gaseous Cr(C2Me2)(CO)4, name: (2-butyne)tetracarbonylchromium; binary-encounter-Bethe (BEB) theory on Hartree-Fock orbitals with an ωB97M-V threshold (remark: not checked against measurements); peak total electron-impact ionisation cross-section: 22.5 Å²; E(σ_max) for electron-impact ionization: 90 eV
monoclinic HfO2 (P21/c), Ba on Hf's site next to interstitial Cu, in its lowest form at each charge; HSE06 (remark: the supercell may bias an open shell's anisotropy; it may have changed its form; not checked against measurements); ε(0/-1) − E_VBM at -2% biaxial (001) strain: 2.958 eV
Mo (No. 229), interstitial nitrogen atom paired with a substitutional sulfur atom on the molybdenum site, supercell, N_sites = 108; r2SCAN (remark: not checked against measurements; the interaction reaches far, so further shells and periodic images may matter; only an order of magnitude, with no vibrational entropy); log₁₀ K_pair at 100 °C (dilute-limit equilibrium ratio of pair concentration to the product of isolated-solute concentrations, all per host atom): 14.1; log₁₀ K_pair at 400 °C (dilute-limit equilibrium ratio of pair concentration to the product of isolated-solute concentrations, all per host atom): 7.6
In-Zn-O in the amorphous phase (In:Zn at. ratio 1:1), In atom (bonded to 6 O at 2.10 to 2.32 Å), pristine, quenched model 7; HSE06 on r2SCAN geometries (remark: such values missed their lab check, which had only other elements; a learned potential made the glass); nuclear quadrupole interaction constant C_Q(¹¹⁵In): -186 MHz
amorphous Ga-Zn oxide (Ga:Zn = 1:1), O atom (bonded to 2 Ga and 1 Zn; 2.79 Å from the defect) at an O vacancy (charge 0; the missing O was bonded to 1 Ga and 2 Zn; nearest metals Ga at 1.4 Å, Zn at 1.5 Å, Zn at 1.8 Å, Ga at 3.3 Å and Ga at 3.4 Å); r2SCAN (remark: such values missed their lab check; a learned potential made the glass); ¹⁷O quadrupolar coupling constant C_Q: 3.06 MHz; electric-field-gradient (EFG) asymmetry η: 0.07
hexagonal GaN, Be_Ga-Fe_Ga pair, charge -1, spin 5/2, about C1 symmetry, nucleus: Ga with 4 N at 1.95 Å, 3.17 Å from the atom with the most spin; DD-PBE0 on HSE06 geometries; nuclear quadrupole coupling constant (NQCC) of gallium-69: 2.50 MHz; N↑ − N↓ in the atom's Voronoi cell: 0.009 electrons
polar orthorhombic (Pca21) Hf0.5Zr0.5O2 with Gd on 12.5% of the cation sites and F on 6.25% of the anion sites, stress-free, one quasi-random Hf14Zr14Gd4O60F4 cell, single domain, axis 1 the long one and 3 along the polarization as counted from fluorite; HSE06 (remark: not checked against measurements); piezoelectric stress coefficient e33: -1.22 C m⁻²; piezoelectric stress coefficient e31: -1.63 C m⁻²; piezoelectric stress coefficient e32: -1.36 C m⁻²; piezoelectric stress coefficient e15: -0.25 C m⁻²; piezoelectric stress coefficient e24: 0.55 C m⁻²
near-interface Si vacancy, ZrO2/SiO2 on (001) Si, Si region, 1.7 Å from its upper (001) boundary with SiO2 (interface no. 1), 4 Si in the site's first coordination shell; TASK (remark: one site in one model; one charge is only metastable; a nearby site is lower; a lower state of another sort isn't counted; the defect moves or rebonds away from this site; includes a wider rearrangement of the stack; the same calculation in HSE06 missed its lab check); (+2/+1) charge transition level above the Si VBM: -0.11 eV
Ir(111) slab with a p(2×2) array of O adatoms in threefold fcc positions (¼ monolayer), Cl atom (bonded to Mo; Cl-Mo 2.26 Å; one of 2 alike) of intact adsorbed MoCl5, surface coverage 0.98 nm⁻²; r2SCAN ΔSCF on r2SCAN+rVV10 geometries (remark: not checked against measurements; may be in another magnetic state; at best metastable, as a reacted form is lower; a bond of the surface opens); Cl 2p3/2 binding energy shift relative to Cl bonded to H in gas-phase HCl (work function of the adsorbate-free surface added): -4.46 eV; Cl 2p3/2 BE shift, initial-state part (adsorbate-free surface WF added, reference: Cl bonded to H in gas-phase HCl): 0.18 eV; electronic relaxation part of the work-function-corrected chlorine 2p3/2 XPS shift vs. Cl attached to H in HCl vapour (Φ of the adsorbate-free surface added): -4.64 eV
amorphous Y2Si2O7 network, one triplet O2 molecule, min.-energy site, 1 cell, d(center–nearest atom) = 2.42 Å in pristine glass, min. contact d(O···O) = 2.53 Å; rev-vdW-DF2 on r2SCAN+rVV10 geometries (remark: not checked against measurements; a learned potential made the glass; the search can miss sites where the gas takes an electron or reacts); solution energy (relative to the free gas, negative if bound): 0.35 eV
otherwise H-covered Si(001)-2×1, band of the antisymmetric Si-H stretch of SiH2 bonded to Cl and Sn (one mode per cell) at the reacting site after the step SiH2Cl2(g) → SiH2Cl* + Cl* (at the two atoms of one dimer (bare Si and bare Sn)), 2.4 nm² cell; PBEsol (remark: not checked against measurements; the product may have lower forms); absolute IR intensity A per cell (E-field perpendicular to the surface): 3.8 km/mol
monoclinic ZrO2 (No. 14), F_O-Y_Zr pair, charge 0, on the O site with 3 Zr at 2.05 to 2.16 Å, atom: F with 2 Zr at 2.13 to 2.27 Å, 1 Y at 2.24 Å and 4 O at 2.51 to 2.76 Å, part of the defect; r2SCAN; F Bader charge q (ground state): -0.81 e
cubic ZnS (F-43m) containing 1.6×10²¹ cm⁻³ substitutional Br on S sites (6.25% site fraction), periodic dopants in charge state q = 0, undoped lattice parameters from r2SCAN, w/o SOC; LAK on r2SCAN geometries (remark: the same calculation in HSE06 missed its lab check); Burstein–Moss shift of the undoped host at the same electron concentration in the rigid-band approximation: 1.226 eV; optical mass for the same number of electrons added to the frozen bands of the undoped host: 0.516 m0; unscreened Drude plasma frequency of the pure host with equivalent rigid-band electron doping: 2.07 eV
HfZrO4 (No. 7), F_O-F_O pair, polar orthorhombic phase, Hf and Zr in alternate (001) planes, charge -1, spin 1/2, on the O site with 1 Hf and 2 Zr at a mean 2.11 Å and the O site with 1 Hf and 2 Zr at a mean 2.11 Å, about C1 symmetry, nucleus: F with 1 Hf at 2.11 Å and 2 Zr at 2.14 to 2.32 Å, part of the defect, 2.32 Å from the atom with the most spin; PBEsol on HSE06 geometries (remark: this charge is never the stable one); N↑ − N↓ in the atom's Voronoi cell: 0.046 electrons
2H-AlN, Li_Al-Ti_Al pair, charge +1, spin 1, about C1 symmetry, nucleus: N with 3 Al at 1.89 to 1.90 Å and 1 Li at 2.28 Å, 3.45 Å from the atom with the most spin; HSE06 (remark: the ground state is unsure); l = 1 component of the spin population in the atom's PAW sphere: 0.482 electrons
the gas-phase ligand exchange HfCl4 + BBr3 → HfBrCl3 + BBr2Cl; transition-state theory with Eckart tunneling on CCSD(T)//ωB97X-D3(BJ) (remark: not checked against measurements; its basis overbinds saddles with such heavy atoms, so the barrier is probably too low); log₁₀[k_∞(100 °C)/(cm³ molec⁻¹ s⁻¹)]: -16.1; log₁₀[k_∞(200 °C)/(cm³ molec⁻¹ s⁻¹)]: -15.8; log₁₀[k_∞(300 °C)/(cm³ molec⁻¹ s⁻¹)]: -15.7; log₁₀[k_∞(400 °C)/(cm³ molec⁻¹ s⁻¹)]: -15.5
periclase (MgO), Cu_Mg defect, charge 0, spin 1/2, about D4h symmetry, nucleus: O with 5 Mg at 2.06 to 2.10 Å and 1 Cu at 2.16 Å, 2.16 Å from the atom with the most spin, mean of 4 alike; r2SCAN on HSE06 geometries (remark: in a test radical the isotropic part was over 25% off the all-electron value); ¹⁷O A_iso: -10.3 MHz; axial component of the ¹⁷O hyperfine tensor, (A∥ − A_iso)/2: -5.57 MHz
the reaction SiCl4* → SiCl3* + Cl* on Si-terminated Mo3Si(110) precovered with 14.8 F per nm², 1.35 nm² cell; RPBE//rev-vdW-DF2 (remark: the surface itself rearranges; the layer rearranges into a higher form than its reference, and a lower one may exist; the layer has a lower arrangement that the search missed; the barrier may be too high, as the path starts above the reactants' lowest state; may include a further rebuilding of the surface; no saddle was found on the path); highest energy on the proposed pathway, referenced to products adsorbed on separate slabs: 1.83 eV
In-Zn-O in the amorphous phase (In:Zn at. ratio 5:1), 12 Zn atoms, pristine, quenched model 6; r2SCAN (remark: such values missed their lab check; a learned potential made the glass); avg. ⁶⁷Zn QCC magnitude (C_Q, all sites): 21.3 MHz; mean zinc-67 quadrupolar coupling magnitude C_Q for the 10 atoms with 4 oxygen nearest neighbours: 22.1 MHz
gaseous POBr2, name: dibromooxophosphorus; G0W0@ωB97X-D3(BJ)//ωB97X-D3(BJ) (remark: not checked against measurements); IE of occupied level 19, numbered from the top with degenerate levels merged: 31.3 eV
CuAu-I ordered InGaAs2 (P-4m2), C on As's site next to C on As's site, In and Ga in alternate (001) planes (the real alloy is mostly random), charge +2, C1 symmetry, atom: the other of the defect's two C, with 1 C and 1 Ga as neighbours; r2SCAN; bond angle θ(C-C-Ga): 156 degrees
In-Ga-O in the amorphous phase (In:Ga at. ratio 2:1), O atom (bonded to 2 In and 1 Ga at 1.82 to 2.12 Å), pristine, quenched model 3; HSE06 on r2SCAN geometries (remark: such values missed their lab check; a learned potential made the glass); ¹⁷O quadrupolar coupling constant C_Q: 6.12 MHz
N on O's site with added H near the interface of amorphous SiO2 on amorphous InGaZnO4 (model 2), 6.4 Å into the amorphous InGaZnO4 from interface 1; r2SCAN (remark: one site in one model; one charge is only metastable; the glass itself may hold the carrier; its depth differs with its charge; the same calculation in HSE06 missed its lab check); ε(+1/0) − E_VBM, a-InGaZnO4: -0.09 eV
hydroxylated α-Al2O3 (0001) facet with bridge-bonded OH at a surface concentration of 15.3/nm², C atom (bonded to 3 H and C; one of 6 alike) of intact adsorbed Al(OiPr)3, surface coverage 0.73 nm⁻²; r2SCAN ΔSCF on r2SCAN+rVV10 geometries (remark: not checked against measurements); core-level C 1s binding-energy shift (relative to C bonded to 3 H and C in gaseous Al(OiPr)3): -1.05 eV; initial-state part of the C 1s shift (relative to C bonded to 3 H and C in gaseous Al(OiPr)3): -0.30 eV; final-state (screening) part of the C 1s shift (relative to C bonded to 3 H and C in gaseous Al(OiPr)3): -0.75 eV